Computed values

| compound | symmetry | functional | remark | top optical phonon [cm⁻¹] |
|---|---|---|---|---|
| magnesium mercury zinc sulfide MgHgZn6S8 | P3m1, trigonal | PET-MAD-S 1.6 (machine-learned potential) | without LO-TO splitting | 404 |